## Cd2MnTe3 [P3m1], (01-14) surface
r²SCAN+rVV10 results
surface energy: 0.4 J/m2

## monoclinic Sr2(CN2)Br2 [C2/m]
diffusion Monte Carlo on cohesion (with LDA's fixed nodes) results
cohesive energy by diffusion Monte Carlo: 5.00 eV per atom